First-principles data

[r²SCAN + spin-orbit coupling] NaTbO2 (I4_1/amd), holes: thermopower S with 1e+18 carriers/cm³ at 900 K = 834 μV K⁻¹, thermopower S with 1e+19 carriers/cm³ at 900 K = 636 μV K⁻¹, thermopower S with 1e+20 carriers/cm³ at 900 K = 437 μV K⁻¹, thermopower S with 1e+21 carriers/cm³ at 900 K = 239 μV K⁻¹
[HSE06 + spin-orbit coupling] VFeRuAl (F-43m), free carriers (electrons): thermopower S with 1e+18 carriers/cm³ at 900 K = -286 μV K⁻¹, thermopower S with 1e+19 carriers/cm³ at 900 K = -405 μV K⁻¹, thermopower S with 1e+20 carriers/cm³ at 900 K = -229 μV K⁻¹, thermopower S with 1e+21 carriers/cm³ at 900 K = -86 μV K⁻¹
[r²SCAN + spin-orbit coupling] double perovskite Ca2LuNbO6, holes: thermopower S with 1e+18 carriers/cm³ at 900 K = 868 μV K⁻¹, thermopower S with 1e+19 carriers/cm³ at 900 K = 670 μV K⁻¹, thermopower S with 1e+20 carriers/cm³ at 900 K = 472 μV K⁻¹, thermopower S with 1e+21 carriers/cm³ at 900 K = 274 μV K⁻¹
[HSE06 + spin-orbit coupling] MgInAlF6 (P312), free carriers (electrons): thermopower S with 1e+18 carriers/cm³ at 900 K = -726 μV K⁻¹, thermopower S with 1e+19 carriers/cm³ at 900 K = -527 μV K⁻¹, thermopower S with 1e+20 carriers/cm³ at 900 K = -331 μV K⁻¹, thermopower S with 1e+21 carriers/cm³ at 900 K = -147 μV K⁻¹
[r²SCAN + spin-orbit coupling] AgV3O8 (P2_1/m), holes (remark: The undoped crystal's own electrons and holes change the coefficient by 10 μV/K or more up to 10¹⁸ per cm³ at 600 K and up to 10²⁰ at 900 K, and the second set's often at heavier doping and lower temperature too. Those values, of which some even have their sign reversed, hang on the gap, and on giving electrons and holes the same relaxation time. r2SCAN usually makes a gap too narrow. HSE06 gives these bands a gap of 2.04 eV; The holes are so heavy that they may hop rather than move in bands, which the calculation assumes): thermopower S with 1e+18 carriers/cm³ at 900 K = -404 μV K⁻¹, thermopower S with 1e+19 carriers/cm³ at 900 K = -144 μV K⁻¹, thermopower S with 1e+20 carriers/cm³ at 900 K = 401 μV K⁻¹, thermopower S with 1e+21 carriers/cm³ at 900 K = 232 μV K⁻¹
[HSE06 + spin-orbit coupling] NaNbO2 (P6_3/mmc), free carriers (electrons): thermopower S with 1e+18 carriers/cm³ at 900 K = -830 μV K⁻¹, thermopower S with 1e+19 carriers/cm³ at 900 K = -632 μV K⁻¹, thermopower S with 1e+20 carriers/cm³ at 900 K = -434 μV K⁻¹, thermopower S with 1e+21 carriers/cm³ at 900 K = -240 μV K⁻¹
[HSE06 + spin-orbit coupling] Ca3P4 (Fdd2), electrons: thermopower S with 1e+18 carriers/cm³ at 900 K = -690 μV K⁻¹, thermopower S with 1e+19 carriers/cm³ at 900 K = -492 μV K⁻¹, thermopower S with 1e+20 carriers/cm³ at 900 K = -296 μV K⁻¹, thermopower S with 1e+21 carriers/cm³ at 900 K = -117 μV K⁻¹
[r²SCAN + spin-orbit coupling] Y3BiO7 (P-1), free carriers (electrons): thermopower S with 1e+18 carriers/cm³ at 900 K = -622 μV K⁻¹, thermopower S with 1e+19 carriers/cm³ at 900 K = -424 μV K⁻¹, thermopower S with 1e+20 carriers/cm³ at 900 K = -233 μV K⁻¹, thermopower S with 1e+21 carriers/cm³ at 900 K = -75 μV K⁻¹